crystal; space group; system; functional; remark; electron work function [eV]
SnLa₂Se₅; -; slab cut parallel to the (100) plane, ~12 Å thick, indexed on the ordered crystal's axes, outermost Se replaced by S; PBEsol; -; 5.23
RhCa₂N₂(001) surface; I4/mmm; t_film = 6.1 Å; HSE06; -; 2.32
ZrMoN2; Pnma; (010) surface, 7.6 Å film; HSE06; -; 3.76
InScO(101̄1) surface; R3̄m; t_film = 11.8 Å; GAM; -; 3.42
Al₂Cu₂Ni; -; slab cut parallel to the (010) plane, ~7 Å thick ({001} of the parent tetragonal lattice); r2SCAN; -; 4.49
TaNb2Mo3; P4/mmm; (110) surface, 4.5 Å film; HSE06; -; 4.49
Co₃Ti(0001) surface; P6₃/mmc; t_film = 10.3 Å; r²SCAN+rVV10; doubtful; 4.92
CoLa₃(001) surface; Pnma; t_film = 9.7 Å; PBEsol; -; 2.69
HfSc₅N₆(010) surface; C2/m; t_film = 4.7 Å; HSE03; -; 2.56
La6CSb2; -; (111) film, about 12 Å thick (on the ordered crystal's own axes), with Gd for the outermost La; r2SCAN; -; 3.43
Ni₃Pt₄W₂(001) surface; C2/m; t_film = 15.1 Å; BLYP; -; 4.70
Mg2Zr2Zn; -; (001) film, about 10 Å thick (on the ordered crystal's own axes), with Cd for the outermost Mg; PBEsol; -; 3.66